crystal, space group, case, method, remark, result
BaRu₂AsP, No. 107, "neutral V_As, supercell of 25 atoms", DFT (r2SCAN), -, mean radial shift ⟨Δr⟩ of the defect's first neighbours (negative if inward) 0.000 angstrom; maximum host-atom displacement 0.044 angstrom
cesium potassium antimonide, No. 225, "Rb_Cs, 1/8 substitution", hybrid DFT (HSE06), -, energy of substitution 0.05 eV
TiGeO4, C2/m, "(100) surface, 14.0 Å film", TASK, -, conduction band minimum below the vacuum level 3.58 eV
Sc₂PdZn₆, No. 12, "(1 0 0) facet, film thickness 9.0 Å", hybrid DFT (HSE06), -, "near-Fermi-level density of states (DOS, window half-width ≈ 0.2 eV) 0.362 states/eV per atom"
antiperovskite Ca₃TlN, -, "neutral Ca_Tl, relative to the pure elements, supercell of 40 atoms", rMS-RPBEl, doubtful: it includes the strain energy of another functional's geometry, E_form 1.99 eV
Cu₂HgSiS₄, No. 31, "Sb_Hg, 1/4 substitution", DFT (r2SCAN), -, cell parameter a 7.815 angstrom; lattice parameter b 6.348 angstrom; cell length c 6.284 angstrom; ⟨d⟩ from the doped site to its 4 NNs 2.768 angstrom; relative variation of the volume per atom 1.413 %
BaIr₂In₅, No. 71, "(1 0 0) facet, film thickness 4.3 Å", DFT (r2SCAN), -, γ_surf 0.84 J/m²
Fe₂Ir₉Ni, No. 123, "Pd_Ni, 1/4 substitution", PBEsol+DMFT, -, largest long-lived d-shell local moment in the paramagnetic state 0.811 Bohr magnetons; maximum short-time (τ = 0) d-shell moment 2.037 Bohr magnetons
Sr₂Pt₃AuSi₄, No. 115, "Ga_Au, 1/4 substitution", r²SCAN+rVV10, -, "near-Fermi-level density of states (DOS, window half-width ≈ 0.4 eV) 0.379 states/eV per atom"
CdHg4Te5, I-4m2, -, DFT (PBEsol), -, formation energy from the elements -0.17 eV per atom
PdPt7Te12, Pm, -, DFT (r2SCAN), doubtful: it includes the strain energy of another functional's geometry, formation energy from the elements -0.40 eV per atom
PtNb₂Te₆, No. 12, "Zr_Nb, 1/10 substitution", rVV10, -, energy of substitution -1.00 eV
ScCuSSe, No. 12, -, DFT (PBEsol), -, lowest zone-center optical phonon frequency (negative if imaginary) 84.73 cm⁻¹
Hf5Te4, I4/m, "La substituting for Hf (13-fold site), 6.67% La", DFT (r2SCAN), -, cell parameter a 10.82 angstrom; cell length c 3.865 angstrom; ⟨d⟩ from the doped site to its 13 NNs 3.381 angstrom; relative variation of the volume per atom 3.826 %
Pt₅PdZn₂, No. 55, "Hg_Zn, 1/8 substitution", DFT (PBEsol), -, "near-Fermi-level density of states (DOS, window half-width ≈ 0.4 eV) 0.800 states/eV per atom"
palladium silicide, No. 157, "Ga_Pd (11-fold site), 1/18 substitution", DFT (r2SCAN), -, "near-Fermi-level density of states (DOS, window half-width ≈ 0.4 eV) 0.183 states/eV per atom"
TiSn2PtS8, P2/m, "neutral S-on-Sn antisite (site 1 of 2), 24-atom cell", rVV10, -, "near-Fermi-level density of states (DOS, window half-width ≈ 0.4 eV) 0.224 states/eV per atom"
Sn5GeSe6, C2/m, -, DFT (PBEsol), -, lowest zone-center optical phonon frequency (negative if imaginary) -35.57 cm⁻¹
YCr₂O₆, No. 162, "(101̄1) facet, film thickness 12.7 Å", HSE12s, -, highest spin moment of any atom 1.814 Bohr magnetons
Hf₆IrSb₂, No. 157, -, DFT (r2SCAN), -, "near-Fermi-level density of states (DOS, window half-width ≈ 0.4 eV) 0.566 states/eV per atom"
Pd₃B, No. 62, "Co_Pd (14-fold site), 1/24 substitution", DFT (r2SCAN), -, "near-Fermi-level density of states (DOS, window half-width ≈ 0.4 eV) 0.370 states/eV per atom; spin polarization P close to the Fermi level -4.87 %; total spin magnetic moment of the cell 1.917 Bohr magnetons; highest spin moment of any atom 1.883 Bohr magnetons"
Mg₅RhCu₄, No. 123, -, r²SCAN+SOC, -, "near-Fermi-level density of states (DOS, window half-width ≈ 0.4 eV) 0.295 states/eV per atom"
RbLi₂F₃, No. 71, "(1 0 0) facet, film thickness 9.6 Å", HISS, -, calculated band gap 8.47 eV
Ga₅P₂Sb₃, No. 44, "(1 0 0) facet, film thickness 8.3 Å", DFT (PBEsol), -, conduction band minimum below the vacuum level 4.07 eV